Simulation summary

When perovskite MgKF3 is calculated with GGA-PBEsol, the isochoric thermal pressure coefficient γV at 300 K calculated with PBEsol is 4.19 MPa/K.